DFT results

Task: estimate the TASK result for an As dangling bond (backed by two Ga and one As) with added NH2 near the interface of Al2O3 on As-terminated GaAs(001) (1.2 Å into the GaAs from interface 2, the lower As-terminated (001) face of GaAs against Al2O3) (remark: one site in one model; shallow levels aren't counted; a lower structure may be missing; the passivant also bonds to other atoms).
Answer: stable charge with the Fermi level at the VBM of GaAs 0.00 e and stable charge with the Fermi level at the CBM of GaAs -2 e

Task: estimate the HSE06 on r2SCAN geometries result for an O atom (bonded to 3 In and 1 Zn; 2.99 Å from the defect) at interstitial H (charge +1; as a hydroxyl; nearest metals In at 2.5 Å, In at 2.7 Å, In at 2.8 Å, Zn at 2.9 Å and Zn at 3.1 Å) in amorphous In-Ga-Zn oxide (In:Ga:Zn = 2:1:3) (remark: such values missed their lab check; a learned potential made the glass).
Answer: quadrupole coupling C_Q of ¹⁷O 4.54 MHz

Task: estimate the B2GP-PLYP-D3(BJ)//ωB97X-D3(BJ) result for gaseous GaMe3(py) (name: trimethyl(pyridine)gallium) (remark: not checked against measurements).
Answer: vertical ionization energy 8.43 eV, adiabatic ionization energy 7.36 eV, vertical electron affinity 0.03 eV, adiabatic electron affinity 0.48 eV and anion vertical detachment energy 0.70 eV

Task: estimate the PBEsol (partly with r2SCAN force constants) + T-matrix result for iron at an interstitial site in wurtzite aluminum nitride [P6_3mc] (charge +2) (remark: not checked against measurements; the defect's scattering is probably a little low; a charged defect's resonance can depend on the cell's size).
Answer: lowest resonant phonon-scattering frequency (sharp or broad, from the scattering phase shifts) 6.7 THz

Q: What does rev-vdW-DF2 give for HCO adsorbed on Rh(111) precovered with hexafluoroacetylacetonate at 1.3 per nm² (1.57 nm² cell, hfac: hexafluoroacetylacetonate) (remark: this method missed its lab check on clean surfaces)?
A: The formation energy (against CH4(g), H2O(g) and H2(g)) is 1.17 eV.

Q: What does PBE0-D3(BJ)//ωB97X-D3(BJ) give for the gas-phase dissociative ionization e⁻ + RhCp(NCMe) → RhCp⁺ + MeCN + 2 e⁻ (NCMe: acetonitrile) (remark: not checked against measurements)?
A: The thermochemical threshold energy at 0 K is 8.13 eV.

Q: What does HSE06 on r2SCAN geometries give for an extra Au atom in hydrogenated amorphous silicon nitride (SiN:H) with 20% H (Fermi level at mid-gap) (remark: not checked against measurements; the glass is a bond-switching model; no lower charge was tried; the guest binds to a flaw of the glass in some cells)?
A: The most stable charge state is 1 e.

Q: What does DFT (r2SCAN) give for interstitial carbon in 3C-silicon carbide [F-43m] (3C polytype, charge +2, D2d symmetry, local vibrational mode: the 2nd highest of 2, an asymmetric Si-C-Si stretch, degenerate, in a phonon gap)?
A: The share of the mode's kinetic energy (on the defect's C) is 0.29, the share of the mode's kinetic energy (on a Si 1.87 Å from the defect's C) is 0.10, the share of the mode's kinetic energy (on a Si 1.88 Å from the defect's C) is 0.10, the share of the mode's kinetic energy (on a nearby C, the higher in share of 2 such) is 0.08, the share of the mode's kinetic energy (on a nearby C, the lower in share of 2 such) is 0.08 and the angle of the motion from a ⟨110⟩ direction (for the defect's C) is 1 degrees.

Q: What does RPBE at r2SCAN's lattice give for a complex of gallium-site silicon and a vacancy on the gallium sublattice in wurtzite gallium nitride (charge 0, C1 symmetry) (remark: the ground state's spin is unsure)?
A: The bond length Si-N (the shortest at the defect) is 1.701 Å.

Q: What does r2SCAN+rVV10 give for the reaction N-H* + MnCp2 → N-Mn(C5H5)* + CpH (first ligand exchange) on β-Si3N4(0001) with 6.0 NH2 and 6.0 NH per nm² (1.50 nm² cell)?
A: The H-C distance at the transition state (a bond that the reaction forms) is 1.27 Å, the Mn-N distance at the transition state (a bond that the reaction forms) is 2.04 Å, the N-H distance at the transition state (a bond that the reaction breaks) is 1.56 Å, the Mn-C distance at the transition state (a bond that the reaction breaks, shortest of 5) is 2.45 Å, the Mn-C distance at the transition state (a bond that the reaction breaks, longest of 5) is 3.67 Å and the lower bound on the transition state's imaginary frequency is 684 cm-1.

Task: estimate the HISS result for interstitial oxygen near the interface between amorphous HfO2 and the underlying amorphous InGa3Zn2O8 (0.4 Å into the amorphous InGa3Zn2O8 from interface 2, bonded to 1 Ga + 1 Hf + 1 O at charge 0, bonded to 1 Ga + 2 Hf + 1 Zn at charge -2) (remark: one site in one model; the same calculation in HSE06 missed its lab check).
Answer: effective correlation energy U (charge -1) -0.81 eV

Task: estimate the DFT-PBEsol result for a 2-atom Mg cluster on α-cristobalite SiO2(101) with 4.9 single silanols per nm² (unreacted with the surface) (remark: the same calculation in r2SCAN+rVV10 missed its lab check; may include a change of the surface itself).
Answer: energy of the heaped or upright form less the flat-lying form 0.05 eV

Q: What does DFT (r2SCAN) give for a Ga atom (bonded to 4 O; 3.58 Å from the defect) at an O vacancy holding one H (charge -1; as H on metal; the missing O was bonded to 3 Ga; nearest metals Ga at 1.7 Å, Ga at 1.7 Å, Ga at 2.0 Å, Ga at 3.3 Å and Ga at 3.3 Å) in amorphous form of Ga2O3 (remark: not checked against measurements; a learned potential made the glass; metals trap two of the electrons; without the cell's charged background, about 0.2 eV higher per unit of positive charge; with the core hole its sign may differ)?
A: The initial-state Ga 1s binding-energy shift (relative to its element's mean in the defect-free film) is 0.01 eV and the initial-state Ga 1s binding-energy shift (relative to the same atom without the defect) is -0.15 eV.

Q: What does BEEF-vdW on rescaled rev-vdW-DF2 geometries give for H diffusion into the Co/Si-terminated CoSi(100) surface (the most weakly bound atom of an adsorbed layer of 10.3 H atoms/nm² (8 per cell), with the others left on the surface, from its most stable site up to 2.15 Å deep to that 2.15 to 4.3 Å deep) (remark: not checked against measurements; metastable, as a structure with two adatoms bonded lies lower; a lower minimum on the outer side makes the barrier from there higher; not the effective barrier, as the route passes a lower minimum that would trap the atom)?
A: The energy of the saddle point relative to the starting site (without zero-point energy) is 0.54 eV.

Q: What does r2SCAN-D4/SMD//B3LYP-D4 give for the aqueous cleavage of the Ge-Ge bond of GeH2(OH)-GeH3 (a cluster model of germanium) by F⁻ with NH4⁺ (3 further explicit waters, etchant at 1 mol/L, its parts already together, associative path) (remark: this method missed its lab check; the change with temperature is unreliable; ωB97M-V's barriers for Ge and SiGe are far above those from measured etch rates)?
A: The log10 of the Eyring rate per bond in s⁻¹ (80 °C, 1 mol/L of preassociated etchant) is -5.9.

Task: estimate the rev-vdW-DF2 result for atomic fluorine adsorbed on the Si-terminated (10-12) surface of NbSi2 with 5.2 preadsorbed chlorine atoms per nm² (1.53 nm² cell) (remark: this method missed its lab check on clean surfaces).
Answer: adsorption energy (negative if bound) -5.26 eV and change in adsorption energy from the clean surface (positive if weaker) -0.10 eV